Na2 O8 P2 V1 (P-3, No. 147) by harmonic phonons (r2SCAN+U, with PBEsol+U's Born charges) => lowest q = 0 optical phonon wavenumber at the r2SCAN+U level (negative for an unstable mode) 85 cm^-1, r2SCAN+U wavenumber of the highest optical mode at Γ excluding the non-analytical term 1204 cm^-1, lowest phonon frequency at cell-doubling wave vectors (r2SCAN+U, negative if imaginary) -27 cm^-1, lowest phonon frequency ω_min in r2SCAN+U (negative if imaginary, otherwise set to 0) -27 cm^-1, highest r2SCAN+U phonon frequency 1209 cm^-1
B5 La1 Mg1 O10 (P21/c, No. 14) by DFT (r2SCAN) => magnetic moment per atom 0.00 μ_B/atom